Computed values

TiAlN2 (I41/amd), Fe migration by the vacancy mechanism, an ordered alloy, on N's site, paired with a vacancy of N by optB86b-vdW on r2SCAN geometries (remark: the same calculation in r2SCAN missed its lab check; a lower path may be missing; diffusion in real samples may be far faster) → activation energy for diffusion including the vacancy formation energy relative to N2 6.22 eV
Ag (Fm-3m), Bi diffusing by the vacancy mechanism, substituting for Ag, as a complex with a vacant Ag site by optB86b-vdW on r2SCAN geometries (remark: the same calculation in r2SCAN missed its lab check on differences between solutes) → activation energy of diffusion with equilibrium vacancies 1.39 eV, activation energy of diffusion at a fixed vacancy concentration 0.44 eV
RuTi (Pm-3m), Ag diffusing by the vacancy mechanism, Ru-site species + V_Ru pair, chemical-potential range cut off by elemental precipitation or spontaneous vacancies, stability against other compounds not imposed by RPBE on r2SCAN geometries (remark: the same calculation in r2SCAN missed its lab check; an upper bound; diffusion in real samples may be far faster) → diffusion activation energy at the equilibrium vacancy concentration under Ru-rich conditions 6.09 eV, diffusion activation energy at the equilibrium vacancy concentration under Ti-rich conditions 4.61 eV
Nb2N (P-31m), Hf migration by the vacancy mechanism, on Nb's site, paired with a vacancy of Nb, rich limits set by the pure elements or spontaneous vacancies, ignoring other compounds by PBEsol on r2SCAN geometries (remark: the same calculation in r2SCAN missed its lab check; diffusion in real samples may be far faster) → diffusion activation energy at the equilibrium vacancy concentration under Nb-rich conditions 6.38 eV, diffusion activation energy at the equilibrium vacancy concentration under N-rich conditions 4.77 eV
NNb (P-6m2), Sn diffusing by the vacancy mechanism, N-site species + V_N pair, chemical-potential range cut off by elemental precipitation or spontaneous vacancies, stability against other compounds not imposed by r2SCAN meta-GGA (remark: this method missed its lab check; an upper bound; diffusion in real samples may be far faster) → diffusion activation energy at the equilibrium vacancy concentration under Nb-rich conditions 5.52 eV, diffusion activation energy at the equilibrium vacancy concentration under N-rich conditions 8.18 eV
CZr (Fm-3m), Os diffusing by the vacancy mechanism, C-site species + V_C pair, chemical-potential range cut off by elemental precipitation or spontaneous vacancies, stability against other compounds not imposed by optB86b-vdW on r2SCAN geometries (remark: the same calculation in r2SCAN missed its lab check; diffusion in real samples may be far faster) → diffusion activation energy at the equilibrium vacancy concentration under Zr-rich conditions 1.62 eV, diffusion activation energy at the equilibrium vacancy concentration under C-rich conditions 2.81 eV
Re (P63/mmc), Os diffusing by the vacancy mechanism, substituting for Re, as a complex with a vacant Re site by optB86b-vdW on r2SCAN geometries (remark: the same calculation in r2SCAN missed its lab check on differences between solutes) → activation energy of diffusion with equilibrium vacancies 5.51 eV, activation energy of diffusion at a fixed vacancy concentration 2.17 eV
W (Im-3m), Os diffusing by the vacancy mechanism, substituting for W, as a complex with a vacant W site by PBEsol on r2SCAN geometries (remark: the same calculation in r2SCAN missed its lab check on differences between solutes) → activation energy of diffusion with equilibrium vacancies 4.55 eV, activation energy of diffusion at a fixed vacancy concentration 1.13 eV
RuSi (Pm-3m), Nb diffusing by the vacancy mechanism, Ru-site species + V_Ru pair, chemical-potential range cut off by elemental precipitation or spontaneous vacancies, stability against other compounds not imposed by PBEsol on r2SCAN geometries (remark: the same calculation in r2SCAN missed its lab check; may not be converged with the cell's size; an upper bound; diffusion in real samples may be far faster) → diffusion activation energy at the equilibrium vacancy concentration under Ru-rich conditions 4.93 eV, diffusion activation energy at the equilibrium vacancy concentration under Si-rich conditions 4.01 eV
AlSc (Pm-3m), Al vacancy hopping, self-diffusion, chemical potentials bounded by the elemental phases or spontaneous vacancy formation, competing compounds not considered by optB86b-vdW on r2SCAN geometries (remark: the same calculation in r2SCAN missed its lab check; the whole cell distorts, so it may depend on the cell's size; an upper bound; diffusion in real samples may be far faster) → diffusion activation energy at the equilibrium vacancy concentration under Sc-rich conditions 2.96 eV, diffusion activation energy at the equilibrium vacancy concentration under Al-rich conditions 3.91 eV
NbSi2 (P6222), Mg migration by the vacancy mechanism, on Si's site, paired with a vacancy of Si, rich limits set by the pure elements or spontaneous vacancies, ignoring other compounds by r2SCAN meta-GGA (remark: this method missed its lab check; diffusion in real samples may be far faster) → diffusion activation energy at the equilibrium vacancy concentration under Nb-rich conditions 2.45 eV, diffusion activation energy at the equilibrium vacancy concentration under Si-rich conditions 3.25 eV
CoSi2 (Fm-3m), Cr diffusing by the vacancy mechanism, Co-site species + V_Co pair, chemical-potential range cut off by elemental precipitation or spontaneous vacancies, stability against other compounds not imposed by RPBE on r2SCAN geometries (remark: the same calculation in r2SCAN missed its lab check; an upper bound; diffusion in real samples may be far faster) → diffusion activation energy at the equilibrium vacancy concentration under Co-rich conditions 3.32 eV, diffusion activation energy at the equilibrium vacancy concentration under Si-rich conditions 2.08 eV
Al3Ti (I4/mmm), Cr diffusing by the vacancy mechanism, initial Cr substitution on the Al sublattice with an Al vacancy, most stable pair places Cr on a Ti site, chemical-potential bounds set by the pure elements or zero vacancy formation energy, no other compounds considered by RPBE on r2SCAN geometries (remark: the same calculation in r2SCAN missed its lab check; an upper bound; diffusion in real samples may be far faster) → diffusion activation energy at the equilibrium vacancy concentration under Ti-rich conditions 2.48 eV, diffusion activation energy at the equilibrium vacancy concentration under Al-rich conditions 3.00 eV
CuAl2 (I4/mcm), Sc migration by the vacancy mechanism, on Al's site, paired with a vacancy of Al, rich limits set by the pure elements or spontaneous vacancies, ignoring other compounds by RPBE on r2SCAN geometries (remark: the same calculation in r2SCAN missed its lab check; an upper bound; diffusion in real samples may be far faster) → diffusion activation energy at the equilibrium vacancy concentration under Cu-rich conditions 1.61 eV, diffusion activation energy at the equilibrium vacancy concentration under Al-rich conditions 1.83 eV
Si2Ti (Cmcm), K diffusing by the vacancy mechanism, replacing silicon, paired with a silicon vacancy, axes a < c < b, rich limits from the pure elements or spontaneous vacancy formation, competing compounds not considered by PBEsol on r2SCAN geometries (remark: the same calculation in r2SCAN missed its lab check; diffusion in real samples may be far faster) → diffusion activation energy at the equilibrium vacancy concentration under Ti-rich conditions 0.48 eV, diffusion activation energy at the equilibrium vacancy concentration under Si-rich conditions 1.49 eV
NTi2 (P42/mnm), Ir diffusing by the vacancy mechanism, Ti-site species + V_Ti pair, chemical-potential range cut off by elemental precipitation or spontaneous vacancies, stability against other compounds not imposed by r2SCAN meta-GGA (remark: this method missed its lab check; diffusion in real samples may be far faster) → diffusion activation energy at the equilibrium vacancy concentration under Ti-rich conditions 5.60 eV, diffusion activation energy at the equilibrium vacancy concentration under N-rich conditions 3.40 eV